Simulation summary

| Crystal | Symmetry | Case | Functional | Calculated energy band gap [eV] |
|---|---|---|---|---|
| CNTi4 | I-4m2 | under uniaxial strain of -2% in the [100] direction | DFT-LDA | 0.0 |